Calculations on C₄Si (R3m) (uniaxially strained by -1.2% along [0001]) with DFT-r2SCAN yield a calculated E_gap of 1.90 eV.

Calculations on MoAg (Pm3̄m) with MACE-MPA-0 (machine-learned potential) yield an enthalpy of formation of 0.96 eV per atom.